DFT results

| crystal | symmetry | system | functional | result |
|---|---|---|---|---|
| GdAlH6 (gadolinium aluminum hydride) | R-3m | - | r2SCAN meta-GGA | V/N 8.6 Å^3/atom |
| NbRhAl2 intermetallic | Cmmm | - | r2SCAN meta-GGA | ΘD (elastic) 493.9 K |
| Nb2Co3Al intermetallic | P63/mmc | (10-10) surface, 12.6 Å thick layer | HSEsol | computed energy band gap 0.00 eV |
| TiNb2WCo2 intermetallic | I4mm | - | r2SCAN meta-GGA | D(E) averaged from about 0.4 eV below to about 0.4 eV above EF 1.041 states/eV per atom |
| tetragonal diplatinum silicide | - | In_Pt defect, sublattice concentration 1/16 | DFT (PBEsol) | D(E) averaged from about 0.4 eV below to about 0.4 eV above EF 0.326 states/eV per atom |
| LaScZn2 intermetallic | P4/mmm | - | PET-OMAD-S (machine-learned potential) | heat of formation -0.36 eV/atom |
| CrGaF4 (chromium gallium fluoride) | C2/c | Si_Ga defect, sublattice concentration 1/6 | r2SCAN meta-GGA | unit-cell parameter a 12.99 Å; b-axis lattice constant 4.911 Å; c-axis length 5.399 Å; ⟨d⟩ from the doped site to its 4 NNs 1.981 Å; change in average atomic volume 2.305 % |
| Sc2NiGa intermetallic | P4/mmm | (110) surface, 4.5 Å thick layer | HISS | D(E) averaged from about 0.2 eV below to about 0.2 eV above EF 0.826 states/eV per atom |